r2SCAN + T-matrix and Boltzmann transport predicts that Y on Si's site in 4H-SiC (space group P63mc) (4H polytype, quasi-cubic (k) Si site, charge -1, no free-carrier scattering, 1e20 defects/cm³, averaged over directions) (remark: this method missed its lab check on dopants that give free carriers; the defect's scattering is probably a little low) has a lattice thermal conductivity suppression (1 − κ$_{L}$/κ$_{L}$,0) at 300 K of 63 % and a defect contribution to the thermal resistivity at 300 K of 4.0 m K/kW.
transition-state theory on rev-vdW-DF2//r2SCAN+rVV10 (no better than guessing on published processes) predicts that the initial uptake of tetrakis(dimethylamido)hafnium after the inhibitor N,N-dimethylaniline (100 Pa; a layer with a one-molecule gap in each cell wherever it stays) on bare Ru(0001) versus amorphous HfO2 with 6.7 OH per nm² (precursor at 10 Pa) (remark: this method missed its lab check on sticking probabilities; first steps on ideal surfaces, not a film's selectivity; one patch of a glass that a learned potential made; this approach missed its lab check on selectivity; uptake on Ru(0001) may be too high) has a log10 of the relative uptake rate on Ru(0001) versus HfO$_{2}$ at 150 °C of 0.0, a log10 of the relative uptake rate on Ru(0001) versus HfO$_{2}$ at 250 °C of 0.0 and a log10 of the relative uptake rate on Ru(0001) versus HfO$_{2}$ at 350 °C of 0.2.
r2SCAN+rVV10//rev-vdW-DF2 gives the reaction HfNBr2* → HfNBr* + Br* on Hf/N-terminated HfN(100) (remark: this method puts whole depositions too far uphill; the program warned about an electronic state) a reaction energy relative to isolated adsorbed species, without coadsorbate interactions of 0.28 eV.
harmonic transition-state theory on optB88-vdW//rev-vdW-DF2 predicts that dissociation of adsorbed CH$_{2}$CH into C$_{2}$H$_{2}$* and H* on Si-terminated t-MoSi$_{2}$(112) (tetragonal) (remark: the same calculation in rev-vdW-DF2 missed its lab check on barriers; the surface itself rearranges) has a log10(k$_{1}$/s⁻¹), forward step, T = 200 °C of -2.9, a log10(k$_{1}$/s⁻¹), forward step, T = 300 °C of -0.4, a log10(k$_{1}$/s⁻¹), forward step, T = 400 °C of 1.5 and a common logarithm of the rate constant of the back reaction in s⁻¹ per site, at 300 °C and unit coverages of 0.1.
PBEsol on HSE06 geometries predicts that a vacancy of O in monoclinic HfO2 (space group P21/c) (charge +1, spin 1/2, on the O site with 3 Hf at a mean 2.08 Å, about C1 symmetry, nucleus: Hf with 7 O at 2.04 to 2.24 Å, 6.25 Å from the atom with the most spin) (remark: hardly checked against measurements for such a metal; the orbital term is left out, and may be large; the isotropic part lacks core polarization) has an isotropic component of the ¹⁷⁷Hf hyperfine tensor of 13.5 MHz and an axial part (A∥ − A$_{iso}$)/2 of the ¹⁷⁷Hf hyperfine tensor of 0.53 MHz.
RPBE//rev-vdW-DF2 gives CH$_{4}$ adsorbed on Ru(0001) already carrying 13.8 CH adsorbates per square nanometre (1.02 nm² of surface per periodic cell) (remark: the same calculation in rev-vdW-DF2 missed its lab check on clean surfaces) an E$_{ad}$ (negative = bound) of 0.09 eV and an adsorption energy penalty vs. the clean surface (positive = weaker binding) of -0.02 eV.
r2SCAN+rVV10 predicts that EtNH2 adsorbed on bare RuAl(110) (associative (non-dissociative) adsorption at 1.00 nm⁻²) (remark: this method missed its lab check) has an energy of adsorption, negative when adsorption is favorable of -1.48 eV.
DFT-LDA predicts that tetragonal (P42/nmc) Hf0.5Zr0.5O2 with Y on 6.25% of the cation sites and compensating vacancies on 1.56% of the O sites (clamped to the polar phase's (001) plane at 0% biaxial strain, in its own lowest orientation, one quasi-random Hf15Zr15Y2O63 cell) (remark: not checked against measurements; the tetragonal cell is distorted, and is tetragonal only on average) has a calculated band gap E$_{g}$ (counting any defect levels) of 4.12 eV.
HSE06 on r2SCAN+rVV10 geometries gives orthorhombic antipolar ZrO$_{2}$ (space group No. 61, Pbca) containing scandium on 6.25% of its cation sites and charge-balancing oxygen vacancies on 1.56% of its O sites (coherent with the (111) plane of the polar phase at -1% biaxial strain, in its own most stable orientation, one SQS supercell (Zr$_{30}$Sc$_{2}$O$_{63}$)) (remark: not checked against measurements) an energy difference from the polar Pca2_1 film, E − E$_{film}$(Pca2_1) of -7.0 meV per formula unit.
DFT-LDA predicts that perovskite BaTiO3 ((111) film at -2% biaxial strain, space group R3m, pseudocubic axes a ≤ b ≤ c, single domain at 0 K and fixed strain) (remark: the same calculation in r2SCAN+rVV10 missed its lab check; seems to include a switch that may be irreversible; the cell is polar, so this may be a frozen ferroelectric's response; r2SCAN+rVV10 missed a lab check of how strain shifts anatase's soft mode) has an out-of-plane induced polarization at 1 MV/cm (softer sense) of 48.50 μC/cm2 and an out-of-plane W$_{st}$ at 1 MV/cm (softer field polarity) of 3.60 J/cm³.
LC-ωPBE-D3(BJ)/SMD//B3LYP-D4 predicts that the aqueous cleavage of the Si-N bond of Si(OH)3-NHCH3 (a cluster model of SiCN) by water (3 further explicit waters, in pure water, associative path) (remark: this method missed its lab check; in ωB97M-V/SMD it lies below a neighboring minimum, so is no barrier from that side) has a ΔG at 25 °C from the separated reactants to the first transition state (Si–O bond formation with hydrogen transfer) of 48.3 kJ/mol and a G(TS2, 2 H transfers) − G(separated reactants) at 25 °C of 41.4 kJ/mol.
ωB97M-V//ωB97X-D3(BJ) gives gaseous Nb(SH)3 (name: tris(sulfanyl)niobium) (remark: the singlet is spin-contaminated, so the true gap is probably about twice this; the neutral has a lower form) a singlet–triplet electronic energy gap (E$_{S}$ − E$_{T}$) of 0.28 eV.
LAK on r2SCAN geometries predicts that an O atom (bonded to 1 In, 1 Ga and 2 Zn; 2.94 Å from the defect) at an O vacancy holding two H (charge +2; as one H on metal and a hydroxyl; the missing O was bonded to 3 In; nearest metals In at 2.0 Å, In at 2.2 Å, In at 2.2 Å, Ga at 3.0 Å and Zn at 3.1 Å) in amorphous indium gallium zinc oxide with an atomic ratio of In:Ga:Zn = 4:2:3 (remark: such values missed their lab check; a learned potential made the glass) has a ¹⁷O quadrupolar coupling constant C_Q of 2.91 MHz.
r2SCAN+rVV10 gives the reaction O-H* + O-HfCl3* → (O)2HfCl2* + HCl (later ligand exchange; following O-H* + HfCl4 → O-HfCl3* + HCl; the grafted Hf is bonded to two O and one OH of the surface) on hydroxylated monoclinic ZrO$_{2}$(001) with 7.5 bridging OH/nm² (cell cross-section 1.07 nm² parallel to the surface) (remark: this method missed its lab check on barriers; a lower path may exist; the saddle may be that of another motion) a reaction barrier of 1.99 eV, a ΔE‡_rev (adsorbed products) of 0.14 eV and an overall barrier height, largest energy difference between any state and a later, higher one, counting desorption of 2.34 eV.
TASK on r2SCAN geometries gives the (110) antiphase boundary in GaP (space group #216) (laterally translated relative to the ideal structure, repeat distance of 29 Å) (remark: not checked against measurements) a calculated band gap reduction of 0.578 eV, a valence-band offset relative to the perfect crystal (positive when the edge is higher) of 0.502 eV and a CBM shift relative to the perfect crystal of -0.076 eV.
r2SCAN-D4//ωB97X-D3(BJ) gives gaseous W(CF3)Cl5 (name: pentachloro(trifluoromethyl)tungsten) (remark: not checked against measurements) an ionisation energy (vertical) of 9.98 eV, an adiabatic IP of 9.01 eV, an EA_v of 3.43 eV, an EA (adiabatic) of 3.96 eV and an anion vertical electron detachment energy (VEDE) of 4.11 eV.
DFT (PBEsol) predicts that cobalt replacing niobium ($\mathrm{Co_{Nb}}$) in NbAl$_{3}$ (space group #139) (D0_22 structure) (remark: not checked against measurements) has a formation energy relative to the most stable Co site in the extreme Al-rich limit, where a native defect has zero formation energy of 0.00 eV, a formation energy relative to the most stable Co site in the extreme Nb-rich limit, where a native defect has zero formation energy of 1.75 eV and a formation energy relative to the most stable Co site, at the midpoint of the chemical potential range of 0.00 eV.
ωB97M-V with measured sublimation enthalpies and rev-vdW-DF2's formation energy of the solid gives the reaction 2/3 Ru3(CO)12(g) + 3 SiH4(g) → Ru2Si3(s) + 8 CO(g) + 6 H2(g) (remark: this method missed its lab check) a 298 K reaction enthalpy of -0.69 eV.
PBE0-D3(BJ)//ωB97X-D3(BJ) predicts that the gas-phase dissociative electron attachment e⁻ + Ta(NMe2)4 → Ta(NMe2)3 + NMe2⁻ (remark: not checked against measurements) has a minimum energy thermochemically required for the reaction at 0 K of 3.20 eV.
transition-state theory on PBE0-D3(BJ) predicts that the gas-phase reaction Ge(OEt)4 + H2O → Ge(OH)(OEt)3 + EtOH (remark: not checked against measurements; the barrier from the reactants' complex may be much higher) has a decadic logarithm of the rate per molecule (s⁻¹) at T = 200 °C with 100 Pa of the co-reactant of -3.8, a decadic logarithm of the rate per molecule (s⁻¹) at T = 300 °C with 100 Pa of the co-reactant of -2.8 and a decadic logarithm of the rate per molecule (s⁻¹) at T = 400 °C with 100 Pa of the co-reactant of -2.1.
PBEsol on HSE06 geometries predicts that the fluorine-vacancy pair ($\mathrm{F_{O}}$–$\mathrm{V_{Si}}$) in alpha-quartz SiO$_{2}$ (space group #154) (charge -2, spin 1/2, about C1 symmetry, nucleus: Si with 4 O at 1.61 to 1.62 Å, 4.23 Å from the atom with the most spin) (remark: HSE06, which gave the structure, may spread the hole too far) has a net spin within the atom's Voronoi cell of 0.002 electrons.
r2SCAN+rVV10 predicts that a lone ruthenium adatom on otherwise adsorbate-free β-Mo$_{2}$N(001) (remark: this method missed its lab check on barriers; the slab's magnetism may be an artefact) has a hopping diffusion barrier E$_{hop}$ along the lowest-barrier direction of 0.848 eV.
HSE06 on r2SCAN geometries predicts that an In atom (bonded to 6 O at 2.07 to 2.40 Å) in a-In$_{2}$O$_{3}$ (melt-quench model no. 2, without defects) (remark: such values missed their lab check, which had only other elements; a learned potential made the glass; the sign means little, as η is near 1) has a ¹¹⁵In NQCC (C_Q) of 168 MHz.
HSE06 hybrid DFT predicts that a zirconium substitutional ($\mathrm{Zr_{Si}}$) in Si (most stable configuration of each charge state) has a change in defect formation energy at -1.5% volumetric strain under hydrostatic deformation, charge state 0 of 53 meV, a change in defect formation energy at +1.5% volumetric strain under hydrostatic deformation, charge state 0 of -61 meV, a formation energy relative to the unstrained crystal at -2% biaxial strain in the (001) plane, most stable orientation, defect charge 0 of 49 meV, a formation energy relative to the unstrained crystal at +2% biaxial strain in the (001) plane, most stable orientation, defect charge 0 of -139 meV, a strain-induced shift in formation energy for the lowest-energy defect orientation, uniaxial stress along [110], -1% strain, q = 0 of -46 meV and a strain-induced shift in formation energy for the lowest-energy defect orientation, uniaxial stress along [110], +1% strain, q = 0 of -87 meV.
optB88-vdW//rev-vdW-DF2 predicts that the reaction CH2C(NH)NH2* → CH2C(N)NH2* + H* on Ni/Si-terminated NiSi(111) (remark: not checked against measurements) has a reaction energy relative to isolated adsorbed species, without coadsorbate interactions of -0.52 eV.
r2SCAN meta-GGA predicts that an O atom (bonded to 3 In and 1 Zn; 2.80 Å from the defect) at interstitial H (charge -1; as H on metal; nearest metals In at 1.7 Å, In at 1.9 Å, In at 2.7 Å, In at 2.8 Å and In at 3.4 Å) in non-crystalline In-Zn oxide of metal composition In:Zn = 1:1 (remark: such values missed their lab check; a learned potential made the glass; usually not the lowest form at this charge) has a ¹⁷O quadrupolar coupling constant C_Q of 2.49 MHz and an electric-field-gradient (EFG) asymmetry η of 0.56.
scalar-relativistic LDA gives a pair of neutral Al and Xe atoms in vacuum (lowest electronic state found, relative to the separated-atom limit) (remark: not checked against measurements) an interaction energy at a separation of 0.6 Å of 781.7 eV, an interaction energy at a separation of 0.7 Å of 480.4 eV, an interaction energy at a separation of 0.8 Å of 299.3 eV, an interaction energy at a separation of 0.9 Å of 193.9 eV, an interaction energy at a separation of 1 Å of 131.3 eV and an interaction energy at a separation of 1.1 Å of 92.10 eV.
transition-state theory on ωB97M-V//PBE0-D3(BJ) predicts that the gas-phase reaction Ta(NEtMe)5 → Ta(NHMe)(NEtMe)4 + C2H4 (remark: not checked against measurements) has a log10 of the first-order rate coefficient at the high-pressure limit, in s⁻¹, at 200 °C of -16.6, a log10 of the first-order rate coefficient at the high-pressure limit, in s⁻¹, at 300 °C of -11.4 and a log10 of the first-order rate coefficient at the high-pressure limit, in s⁻¹, at 400 °C of -7.7.
r2SCAN+rVV10 gives bis(tert-butylimido)bis(dimethylamido)molybdenum adsorbed on amorphous WO3 with 4.1 OH per nm² (a model of tungsten's native oxide) (1.46 nm² cell) (remark: one patch of a glass that a learned potential made) a Δμ per cell on adsorption (positive for positive end outward) of 0.79 e Å, a zero-point energy (ZPE) contribution to the adsorption energy of 0.12 eV and a harmonic adsorption entropy at 250 °C and 1 bar of -266 J/(mol K).
DFT (PBEsol) gives perovskite (CaTiO$_{3}$)_8 containing 3 Ca-site Y and 3 Ti-site Al (SG P1, 1 SQS cell, unstressed, pc axes a ≤ b ≤ c) (remark: the same calculation in r2SCAN+rVV10 missed its lab check; the perovskite cell's tilts and polarity may come from its cation order; the cell is polar, so this may be a frozen ferroelectric's response) a soft-mode wavenumber along a of 113 cm⁻¹, a frequency of the soft mode polarized along b of 100 cm⁻¹, a wavenumber of the soft transverse optical phonon polarised along c of 136 cm⁻¹, a relative contribution of the soft mode to the lattice dielectric constant along a of 0.23, a soft-mode fraction of the ionic dielectric constant along b of 0.11 and a Δε$_{soft}$/ε$_{ion}$ along c of 0.10.
rev-vdW-DF2//r2SCAN+rVV10 gives the reaction [C4H10O3Si]H* + MoO2Cl2 → [C4H10O3Si]MoO2Cl* + HCl at a full inhibitor layer of butyltrihydroxysilane (bound by Si(nBu)(OH)3 + OH* → SiC4H11O3* + H2O; 3.6 per nm²), less one molecule per cell, on amorphous Al2O3 with 7.2 OH per nm² (1.11 nm² cell) (remark: not checked against measurements; one patch of a glass that a learned potential made; the reference layer relaxed to a lower form; the separated products may be too high; the slab has a lower form) an overall reaction energy, separated reactants to separated products of 0.19 eV.
HSE06 on r2SCAN+rVV10 geometries predicts that layered hexagonal (held flat) AlN with La on 8.33% of the cation sites (stress-free, one quasi-random Al44La4N48 cell) (remark: not checked against measurements) has a ΔE vs. wurtzite (B4) of 268.6 meV per formula unit.